At the RPBE on r2SCAN geometries level, a struck Al lattice atom in cubic AlAs (F-43m) (individual trajectory, 144-atom cell, T = 0 K, struck atom bound to 4 As atoms and given 9.09 eV of kinetic energy, directed about 3° from [-1-1-1] and 68° from the direction of a bonding partner, As atom 4.2 Å forward along the recoil axis at a lateral offset of 2.1 Å) (remark: not checked against measurements) shows a max. PE over trajectory frames (perfect lattice taken as zero) of 6.87 eV.

At the r2SCAN molecular dynamics level, a struck Mo lattice atom in MoS2 (2H, PKA with 6 S neighbours, 150 atoms, T = 0 K, r2SCAN+rVV10 lattice, direction [1 -0.71 -0.29 -0.73], 24° from the closest bond vector, passing 1.0 Å from the S atom 2.2 Å ahead, one run with E_PKA = 20.6 eV) shows a potential energy increase ΔU with respect to the ideal lattice after 764.65 fs of 11.59 eV.

At the r2SCAN molecular dynamics level, a struck In lattice atom in As2GaIn (single 18.8 eV PKA trajectory in CuAu-ordered zinc blende, 144-atom cell, T = 0 K, struck atom bonded to 4 As, kicked about 3° off [001] and 50° from the nearest bond, line passing 2.0 Å from the As atom 1.7 Å ahead) shows a potential energy increase ΔU with respect to the ideal lattice after 74.12 fs of 8.61 eV, a potential energy increase ΔU with respect to the ideal lattice after 112.09 fs of 11.42 eV, a potential energy increase ΔU with respect to the ideal lattice after 166.35 fs of 13.24 eV, a potential energy increase ΔU with respect to the ideal lattice after 254.4 fs of 12.70 eV, a potential energy increase ΔU with respect to the ideal lattice after 375.89 fs of 13.38 eV and a potential energy increase ΔU with respect to the ideal lattice after 563.39 fs of 11.77 eV.

At the PBEsol on r2SCAN geometries level, a struck F lattice atom in AlF3 (α-AlF3, 2 Al neighbours, 176-atom supercell at 0 K, PKA direction ≈3° from [10-10], 49° from the closest bond direction, impact parameter 0.3 Å with the F atom 5.0 Å ahead, single trajectory at E_PKA = 29.7 eV) (remark: not checked against measurements) shows a max. PE over trajectory frames (perfect lattice taken as zero) of 21.26 eV.

According to r2SCAN molecular dynamics, a recoiling Se atom in WSe2 (2H polytype, bonded to 3 W, 168-atom cell at 0 K, at r2SCAN+rVV10's lattice, kicked about 3° off [11-20], 47° from pointing at a bonded neighbour, on a line that passes 0.2 Å from the Se atom 3.3 Å ahead, one trajectory after a recoil of 29.7 eV) has a potential energy increase ΔU with respect to the ideal lattice after 6.63 fs of 1.90 eV, a potential energy increase ΔU with respect to the ideal lattice after 8 fs of 2.74 eV, a potential energy increase ΔU with respect to the ideal lattice after 12.24 fs of 5.91 eV, a potential energy increase ΔU with respect to the ideal lattice after 18.44 fs of 10.90 eV, a potential energy increase ΔU with respect to the ideal lattice after 28.74 fs of 13.72 eV and a potential energy increase ΔU with respect to the ideal lattice after 41.1 fs of 10.64 eV.

At the DFT (r2SCAN) level, a recoiling Sb atom in Sb2Te3 (tetradymite structure, bonded to 6 Te, 140-atom cell at 0 K, at r2SCAN+rVV10's lattice, kicked along [-0.07 1 -0.93 -0.04], 44° from pointing at a bonded neighbour, on a line that passes 2.0 Å from the Sb atom 3.8 Å ahead, one trajectory after a recoil of 9.95 eV) (remark: not checked against measurements) shows a max. PE over trajectory frames (perfect lattice taken as zero) of 7.21 eV.

According to DFT (r2SCAN), a struck W lattice atom in S2W (2H polytype (6 S neighbours), 150-atom box at 0 K on the r2SCAN+rVV10 lattice, knock-on aimed ~3° off one bond, into its partner, 3° from head-on at a bonded neighbour, 130° from the c axis, clearing the S atom 2.4 Å ahead by 0.1 Å, single 27.1 eV knock-on run) (remark: not checked against measurements) has a max. PE over trajectory frames (perfect lattice taken as zero) of 21.53 eV.

At the DFT (r2SCAN) level, a struck Ga lattice atom in hexagonal GaN (P63mc) (WZ, 4 bonds to N, 192-atom cell, 0 K, knock-on ≈3° off [000-1], 69° from head-on with a bonded atom, impact parameter b = 0.2 Å to N 3.2 Å ahead, E_PKA = 51.4 eV, single run) (remark: not checked against measurements) shows a max. PE over trajectory frames (perfect lattice taken as zero) of 41.67 eV.

According to HSE06 on r2SCAN geometries, a struck Al lattice atom in hexagonal AlN (P63mc) (WZ, 4 bonds to N, 192-atom cell, 0 K, knock-on ≈3° off [10-10], 59° from head-on with a bonded atom, impact parameter b = 0.5 Å to N 3.6 Å ahead, E_PKA = 97.2 eV, single run) (remark: not checked against measurements) has a max. PE over trajectory frames (perfect lattice taken as zero) of 67.36 eV.

At the RPBE on r2SCAN geometries level, a struck O lattice atom in HfO2 (baddeleyite structure, monoclinic angle β = 99°, a < b < c, 0 K, cell size 192 atoms, knock-on atom 4-coordinated by hafnium, initial kinetic energy 42.8 eV, directed about 3° from [100] and 61° from one of its outward bond vectors, recoil axis offset 1.1 Å from the oxygen atom 2.8 Å ahead, single simulation) (remark: not checked against measurements) shows a max. PE over trajectory frames (perfect lattice taken as zero) of 29.03 eV.